Computed values

DFT (r2SCAN) gives AlN(10-10) contacted by TiB<sub>2</sub> an interfacial energy per unit area (γ<sub>int</sub>) of 3.52 J m⁻².

DFT (r2SCAN) predicts that CdZnTe<sub>2</sub>(110) contacted by MoSi<sub>2</sub> has an interfacial energy per unit area (γ<sub>int</sub>) of 1.89 J m⁻².